DFT results

| Formula | Symmetry | Theory | Remark | Result |
|---|---|---|---|---|
| PbY3N2 | P63/mmc | DFT-r2SCAN | - | elongation of the equilibrium shape 1.41; flatness of the equilibrium shape 1; share of the equilibrium shape on its main form of face 47 %; mean surface energy of the equilibrium shape 1.25 J/m²; formation energy of a 5 nm particle -1.322 eV per atom; sphericity of the equilibrium shape 0.93 |
| Ni4ErP2 | P42/mnm | DFT-r2SCAN | - | elongation of the equilibrium shape 1; flatness of the equilibrium shape 1.05; mean surface energy of the equilibrium shape 1.74 J/m²; formation energy of a 5 nm particle -0.711 eV per atom; sphericity of the equilibrium shape 0.95; share of the equilibrium shape on {001} 3.7 % |
| Al5CuZr2 | Pbam | DFT-r2SCAN | - | elongation of the equilibrium shape 1; flatness of the equilibrium shape 1.01; share of the equilibrium shape on its main form of face 23 %; mean surface energy of the equilibrium shape 1.82 J/m²; formation energy of a 5 nm particle -0.291 eV per atom; sphericity of the equilibrium shape 0.95 |
| BiCo2O6 | P-31m | DFT-r2SCAN | - | elongation of the equilibrium shape 1; flatness of the equilibrium shape 1.52; mean surface energy of the equilibrium shape 0.874 J/m²; formation energy of a 5 nm particle -1.023 eV per atom; sphericity of the equilibrium shape 0.91 |
| La2W2O9 | P-1 | r2SCAN+rVV10 | - | elongation of the equilibrium shape 1.18; flatness of the equilibrium shape 1.148; share of the equilibrium shape on its main form of face 18 %; mean surface energy of the equilibrium shape 0.90 J/m²; formation energy of a 5 nm particle -2.978 eV per atom; sphericity of the equilibrium shape 0.91 |
| SnAs3 | R-3m | r2SCAN+rVV10 | - | elongation of the equilibrium shape 1; flatness of the equilibrium shape 1.78; share of the equilibrium shape on its main form of face 40 %; mean surface energy of the equilibrium shape 0.523 J/m²; formation energy of a 5 nm particle 0.048 eV per atom; sphericity of the equilibrium shape 0.87 |
| MnNi7As2 | I4/mmm | DFT-r2SCAN | with most of the surface rearranged | elongation of the equilibrium shape 1; flatness of the equilibrium shape 1.052; mean surface energy of the equilibrium shape 1.47 J/m²; formation energy of a 5 nm particle -0.036 eV per atom; sphericity of the equilibrium shape 0.94 |
| Ga3Sr6O | Cmc21 | DFT-r2SCAN | with most of the surface rearranged | elongation of the equilibrium shape 1.17; flatness of the equilibrium shape 1.01; mean surface energy of the equilibrium shape 0.478 J/m²; formation energy of a 5 nm particle -0.662 eV per atom; sphericity of the equilibrium shape 0.96 |
| Sn3BaO4 | P-62c | r2SCAN+rVV10 | - | elongation of the equilibrium shape 1.496; flatness of the equilibrium shape 1; share of the equilibrium shape on its main form of face 54 %; mean surface energy of the equilibrium shape 0.64 J/m²; formation energy of a 5 nm particle -1.816 eV per atom; sphericity of the equilibrium shape 0.90 |
| Ti5B6 | Cmmm | DFT-r2SCAN | - | elongation of the equilibrium shape 1.02; flatness of the equilibrium shape 1.31; share of the equilibrium shape on its main form of face 53 %; mean surface energy of the equilibrium shape 2.779 J/m²; formation energy of a 5 nm particle -0.722 eV per atom; sphericity of the equilibrium shape 0.90 |
| ZrY8N6 | R-3 | r2SCAN+rVV10 | - | elongation of the equilibrium shape 1; flatness of the equilibrium shape 1.138; mean surface energy of the equilibrium shape 1.33 J/m²; formation energy of a 5 nm particle -1.380 eV per atom |
| IrNbTa2 | Fm-3m | DFT-r2SCAN | - | elongation of the equilibrium shape 1; flatness of the equilibrium shape 1; mean surface energy of the equilibrium shape 2.855 J/m²; formation energy of a 5 nm particle -0.075 eV per atom; sphericity of the equilibrium shape 0.96 |
| lautite (CuAsS) | Pnma | DFT-r2SCAN | - | elongation of the equilibrium shape 1.02; flatness of the equilibrium shape 1.112; share of the equilibrium shape on its main form of face 23 %; mean surface energy of the equilibrium shape 0.47 J/m²; formation energy of a 5 nm particle -0.167 eV per atom; sphericity of the equilibrium shape 0.95 |
| Ga2SiTe | I-42d | DFT-r2SCAN | - | elongation of the equilibrium shape 1.08; flatness of the equilibrium shape 1; share of the equilibrium shape on its main form of face 32.3 %; mean surface energy of the equilibrium shape 0.72 J/m²; sphericity of the equilibrium shape 0.97 |
| BaPt6B4 | P-3m1 | DFT-r2SCAN | - | elongation of the equilibrium shape 1.56; flatness of the equilibrium shape 1; share of the equilibrium shape on its main form of face 29 %; mean surface energy of the equilibrium shape 1.23 J/m²; formation energy of a 5 nm particle -0.345 eV per atom; sphericity of the equilibrium shape 0.94 |
| SnBa2S4 | P21/c | r2SCAN+rVV10 | - | elongation of the equilibrium shape 1.41; flatness of the equilibrium shape 1.012; share of the equilibrium shape on its main form of face 44 %; mean surface energy of the equilibrium shape 0.47 J/m²; formation energy of a 5 nm particle -1.596 eV per atom; sphericity of the equilibrium shape 0.90 |
| GaTi6Ge | P-6m2 | DFT-r2SCAN | - | elongation of the equilibrium shape 1.05; flatness of the equilibrium shape 1; mean surface energy of the equilibrium shape 2.01 J/m²; formation energy of a 5 nm particle -0.143 eV per atom; sphericity of the equilibrium shape 0.95 |
| PdNiSi2 | Pmc21 | DFT-r2SCAN | - | elongation of the equilibrium shape 1.07; flatness of the equilibrium shape 1.13; share of the equilibrium shape on its main form of face 19.1 %; mean surface energy of the equilibrium shape 1.55 J/m²; formation energy of a 5 nm particle -0.317 eV per atom; sphericity of the equilibrium shape 0.95 |
| Al4CoCe | Pmma | DFT-r2SCAN | - | elongation of the equilibrium shape 1.06; flatness of the equilibrium shape 1.11; share of the equilibrium shape on its main form of face 36 %; mean surface energy of the equilibrium shape 1.437 J/m²; formation energy of a 5 nm particle -0.289 eV per atom; sphericity of the equilibrium shape 0.95 |
| Nb9ZrBa4O18 | I4/mmm | DFT-r2SCAN | - | elongation of the equilibrium shape 1; flatness of the equilibrium shape 1.188; share of the equilibrium shape on its main form of face 42 %; mean surface energy of the equilibrium shape 1.36 J/m²; formation energy of a 5 nm particle -2.734 eV per atom; sphericity of the equilibrium shape 0.87 |
| In2TiO5 | Pnma | r2SCAN+rVV10 | - | elongation of the equilibrium shape 1.03; flatness of the equilibrium shape 1.15; share of the equilibrium shape on its main form of face 46 %; mean surface energy of the equilibrium shape 1.247 J/m²; formation energy of a 5 nm particle -2.338 eV per atom; sphericity of the equilibrium shape 0.87 |
| Ag9Cu | P4/mmm | DFT-r2SCAN | - | elongation of the equilibrium shape 1; flatness of the equilibrium shape 1.028; share of the equilibrium shape on its main form of face 62 %; mean surface energy of the equilibrium shape 0.98 J/m²; formation energy of a 5 nm particle 0.159 eV per atom; sphericity of the equilibrium shape 0.93 |
| ZnAg3F6 | P21/c | r2SCAN+rVV10 | - | elongation of the equilibrium shape 1.076; flatness of the equilibrium shape 1.26; share of the equilibrium shape on its main form of face 36 %; mean surface energy of the equilibrium shape 0.60 J/m²; formation energy of a 5 nm particle -1.581 eV per atom |
| Zr2HfO | Pnna | r2SCAN+rVV10 | - | elongation of the equilibrium shape 1.03; flatness of the equilibrium shape 1.014; share of the equilibrium shape on its main form of face 25 %; mean surface energy of the equilibrium shape 2.16 J/m²; formation energy of a 5 nm particle -1.221 eV per atom; sphericity of the equilibrium shape 0.96 |